Computed values

## triclinic Mn3H13P7O17 (001) (space group P1)
r²SCAN+U+rVV10 results
surface energy per unit area: 0.04 J/m²

## orthorhombic NaIn3Se3 (sodium indium selenide) (space group Pnnm), (100) facet
r²SCAN+rVV10 results
surface energy per unit area: 0.39 J/m²

## KZr3C2S2 (space group R-3m)
r2SCAN results
volume: 17.1 Å^3/atom

## monoclinic PdGa5Al3O14 (palladium gallium aluminum oxide) (space group Cm)
r2SCAN results
G-modulus: 84 GPa
Young's modulus: 218 GPa

## NaLiGd2Si4N8 (space group Pca21)
r²SCAN+U, at the ground state's structure results
estimated EC − E_5d(Ce³⁺): 0.57 eV

## orthorhombic NaPd3Ge2 (sodium palladium germanide) (space group Imma)
r2SCAN results
bulk modulus B0: 103 GPa

## trigonal Zr3C2As2 (0001) (space group P-3m1)
r2SCAN results
vacuum work function: 5.07 eV

## orthorhombic NdAlO3 (neodymium aluminate) (space group Cmcm)
HSE06 results
remark: 4f levels left out
theoretical band gap: 5.83 eV